DFT results

Crystal	Symmetry	System	Theory	Remark	Result
substitutional N on one Si site 4.4 Å below the Si-terminated (112) surface of tetragonal MoSi₂	-	N displaced from the lattice site after relaxation	r2SCAN+rVV10 on rescaled rev-vdW-DF2 geometries	the same calculation in rev-vdW-DF2 missed its lab check on pure metals	E_form(N_Si) with respect to NH₃(g) − 3/2 H₂(g) and solid Si 4.17 eV
monoclinic Ga₂O₃	-	Rh-on-Ga substitution, ground-state configuration in each charge state	DD-r2SCAN	not checked against measurements	double donor level (+2/+1) above Ev 0.81 eV; pressure coefficient of the (+2/+1) transition level relative to the valence band maximum -4 meV/GPa; pressure dependence of the (+2/+1) level depth below EC, d(EC − ET)/dP 48 meV/GPa
gas-phase reaction TaF4(NMe2) → TaF4 + NMe2	-	-	ωB97M-V//PBE0-D3(BJ)	not checked against measurements	DH_298 (bond dissociation enthalpy) 352.5 kJ mol⁻¹; reaction Gibbs free energy at 298 K and 1 bar 297 kJ mol⁻¹; reaction Gibbs free energy at 500 K and 1 bar 259 kJ mol⁻¹; reaction Gibbs free energy at 700 K and 1 bar 222 kJ mol⁻¹
hydrogen interstitial defect in a-Ga-Zn-O, Ga/Zn = 5/1	-	q = -1, O–H group with O–Ga = 1.92, 2.17 Å and H···O = 2.15 Å to the next O	r²SCAN	a learned potential made the glass; this method's wavenumbers just missed their lab check	harmonic O-H stretching frequency 3587 cm^-1; O–H bond distance 0.974 angstrom; QB(H) 0.57 e
electron-impact ion-pair formation from gas-phase SiHBrI giving SiHI⁺ and Br⁻	-	-	ωB97M-V//ωB97X-D3(BJ)	not checked against measurements	thermochemical reaction threshold ΔE(0 K) 8.05 eV
orthorhombic NiSi	No. 62	free-standing (010) slab, 0.67 nm thick,, 4 atomic layers thick, top surface covered by an ordered fluorine overlayer at 3.5 atoms nm⁻²	r²SCAN	-	F height above the topmost atom of the film 1.48 angstrom; shortest F(ads)–Si interatomic distance 1.62 angstrom
InGaZnO₄ in the amorphous state	-	O atom (neighbours Ga at 1.95 Å (which has 5 O), Zn at 2.06 Å (4 O), In at 2.12 Å (5 O), In at 2.29 Å (5 O); 1.58 Å from the defect) at an O vacancy (charge +2; the missing O was bonded to 1 In, 1 Ga and 2 Zn; nearest metals Ga at 2.0 Å, Zn at 2.1 Å, Zn at 2.2 Å, In at 2.4 Å and Ga at 3.5 Å)	r²SCAN	such values missed their lab check; a learned potential made the glass	¹⁷O quadrupolar coupling constant C_Q -2.91 MHz; quadrupolar asymmetry parameter ηQ 0.61
Ni_5 on 2D hexagonal BN (monolayer)	-	most stable structure located, not reacted with the substrate	r2SCAN+rVV10	this method missed its lab check	energy per atom to break the cluster up completely into isolated adatoms on the surface 1.90 eV; energy required to detach a single atom from the cluster onto the bare surface as an isolated adatom 2.55 eV; energy per atom relative to the bulk metal 2.30 eV; per-atom atomisation energy of the adsorbed cluster into gas-phase atoms, leaving the clean slab 2.55 eV; ΔE of fission into supported clusters of size 3 and 2 3.01 eV
isolated neutral Br–Sr diatomic system	-	lowest of the calculated electronic states	scalar-relativistic r2SCAN	-	energy of the next electron configuration found above the lowest at 1.3 Å separation 0.15 eV; energy of the next electron configuration found above the lowest at 1.4 Å separation 0.13 eV
clean 2×1-reconstructed Si(001) surface with one C impurity just beneath the reaction site	-	reaction SiH2Cl2(g) → SiHCl2* + H* (dissociative adsorption) at the two atoms of one dimer (bare Si and bare Si), surface cell area 2.36 nm²	r2SCAN+rVV10	-	length of the newly formed Si-Si bond in the product 2.34 angstrom; interatomic distance of the newly created H-Si bond in the reaction product 1.49 angstrom
the second transition state in the aqueous cleavage of the Ge-Ge bond of GeHF2-GeH3 (a cluster model of germanium) by F⁻	-	3 further explicit waters, etchant at 1 mol/L, associative path; at this point: Ge-O forms	B3LYP-D4/C-PCM	-	Ge-Ge bond distance (bond to the leaving group) 2.454 angstrom; imag. freq. (abs. value) 51 cm^-1; Ge···O distance for the bond being formed 2.632 angstrom; bond angle between the attacking and departing groups 78 degrees
MnP-type NiSi(010) / about 5 Å of melt-quenched TaN / MnP-type NiSi(010) junction	-	min. energy over 3 small samples, stack read from bottom to top, orientation relationship: close-packed rows parallel	r²SCAN	this method missed its lab check; a learned potential made the glass; the film has reacted with the leads	rigid-separation work at the weakest cleavage plane 3.49 J m⁻²; relaxed W_sep, weakest rigid-cut plane 2.52 J m⁻²; rigid work of separation (between the lower NiSi and the TaN) 3.64 J/m²; rigid work of separation (between the TaN and the upper NiSi) 3.49 J/m²